Calculated properties

2H-CuO$_2$Y, Co on the Cu site (Co$_\text{Cu}$), site fraction 1/8; MS1 (remark: doubtful: it includes the strain energy of another functional's geometry); ΔE$_{sub}$ 0.4 eV
Cu$_2$O$_2$ScSe$_2$Y in P4mm, No. 99, Pb on the Y site (Pb$_\text{Y}$), site fraction 1/4; r2SCAN+SOC; ΔE$_{sub}$ 6.2 eV